{"formula": "OH⁻ attack on Si(SiH3)3–Cl (molecular model of silicon after a halogen etch) in water with rupture of the Si–Cl bond", "case": "microsolvated by 4 extra waters, 1 mol/L etchant, associative route", "xc": "PBE0-D3(BJ)/SMD//B3LYP-D4", "remark": "this method missed its lab check; the change with temperature is unreliable; rough, as its top isn't a saddle", "log10 of the pseudo-first-order Eyring rate constant per bond in s⁻¹ at 80 °C and 1 mol/L etchant": 6.4}
{"formula": "Si0.5Ge0.5(100)-p(2×2) (clean, asymmetric-dimer model)", "case": "N atom (bonded to H and 2 Si, and to Si of the surface) of intact adsorbed SiMe3(NHSiMe3), adsorbate coverage of 0.82 per nm²", "xc": "PBEsol ΔSCF on r2SCAN+rVV10 geometries", "remark": "not checked against measurements; one random arrangement of the alloy", "N 1s binding energy shift referenced to N bonded to H and 2 Si in gaseous SiMe3(NHSiMe3) [eV]": 1.21}
{"formula": "α-cristobalite SiO2(101) with single silanols (one OH per surface Si) at 4.9 per nm²", "case": "reaction O-Cu(hfac)* + HCOOH → O-Cu(O2CH)* + Hhfac (co-reactant's ligand exchange; following O-H* + Cu(hfac)2 → O-Cu(hfac)* + Hhfac; the grafted Cu is bonded to one O of the surface), 1.63 nm² surface cell", "xc": "RPBE//r2SCAN+rVV10", "remark": "not checked against measurements", "adsorption energy before reaction, E(adsorbed) − E(separated) [eV]": -0.13, "energy change on going from the separated reactants to the separated products [eV]": 0.53, "E_rxn at the most stable site found (separated products vs. separated reactants) [eV]": 0.15, "energy of the adsorbed products relative to the separated reactants, before desorption [eV]": 0.94, "product desorption energy [eV]": -0.41}
{"formula": "amorphous In-Ga-Zn-O (In:Ga:Zn = 2:3:1)", "case": "O atom (bonded to 1 In and 2 Ga; 2.98 Å from the defect) at an O vacancy (charge 0; the missing O was bonded to 2 In and 2 Ga; nearest metals In at 1.9 Å, Ga at 1.9 Å, Ga at 2.4 Å, In at 2.4 Å and In at 3.6 Å)", "xc": "HSE06 on r2SCAN geometries", "remark": "such values missed their lab check; a learned potential made the glass", "electric quadrupole coupling constant C_Q of the O-17 nucleus [MHz]": 5.81}
{"formula": "InAl3As4", "sg": "P-43m", "case": "Gd on Al's site, an ordered alloy", "xc": "HSE", "nearest-neighbour Gd–As distance, charge state 0 [Å]": 2.77, "off-centre displacement of the Gd atom at charge 0 [Å]": 0.04}
{"formula": "HfO2:Ti (Pca2₁, Ti on 12.5% of cation sites)", "case": "Hf28Ti4O64 SQS (one configuration), (001) film strained biaxially by +2%, collective polarization reversal, o-t-o path", "xc": "LDA", "remark": "not checked against measurements; the tetragonal structure is distorted", "energy of the polarization-reversed state with respect to the starting state, for a fixed dopant arrangement [meV per formula unit]": 3.6, "Ps along c (ΔP/2) [μC cm⁻²]": 48.6}
{"formula": "TiI* → Ti* + I* elementary step on the (110) facet of Al3Ti (Al termination, 10.7 C/nm² precoverage)", "case": "surface cell area 1.4 nm²", "xc": "rev-vdW-DF2", "remark": "this method missed its lab check on clean surfaces' barriers; the surface itself rearranges; the layer has a lower arrangement that the search missed; may include a further rebuilding of the surface", "activation barrier relative to the adsorbed reactant [eV]": 0.26}
{"formula": "nitrogen-containing Σ = 7 (321)[-111] symmetrical tilt boundary in face-centred cubic Cu", "case": "interstitial solute, N/A = 4.18 nm⁻²", "xc": "r²SCAN", "nearest-neighbour N–Cu spacing (minimum) [Å]": 1.88, "Bader charge on the nitrogen solute [e]": -1.23, "grain boundary expansion relative to the clean boundary, measured along the boundary normal [Å]": 0.22}